First-principles data

When NH* on Al-terminated D0₂₃ (tI16) ZrAl3(110) is calculated with rev-vdW-DF2, the smallest bond length between N of the adsorbate and Al of the surface is 1.87 angstrom, the smallest bond length between N of the adsorbate and Zr of the surface is 2.43 angstrom and the intra-adsorbate N–H bond length is 1.02 angstrom.